With PET-OMAD-S (machine-learned potential), we obtain for Li₄H₃I (Pm-3m) (remark: doubtful: the cell and its end members may not have kept one structure) an excess enthalpy over a mechanical mixture of Fm-3m LiH and Fm-3m LiI of 332.9 meV atom⁻¹.